DFT results

Within DFT (r2SCAN), interstitial H near the interface of SiO2 on relaxed Si0.25Ge0.75(001) (0.4 Å inside the Si0.25Ge0.75 from interface no. 1, bonded to 2 Si for the +1 charge state, to 1 Si for the -1 charge state) (remark: one site in one model; a metastable level in HSE06; its rebonding leaves an atom further out short of a bond; the same calculation in HSE06 missed its lab check) is found to have an E(0/-1) − E_V, with E_V of Si0.25Ge0.75 of 0.06 eV.